DFT results

CuInTe2 (R-3m) was studied in rSCAN, where its density of states N(E) averaged over approximately EF ± 0.2 eV equals 0.586 states/eV per atom and its Fermi velocity averaged over the Fermi surface equals 6.291 10⁵ m/s.
VMoO5 (P4/n) (+2.4% biaxial strain in the (001) plane, other dimensions held) was studied in DFT (r2SCAN), where its magnetic moment per atom equals 0.14 μB per atom.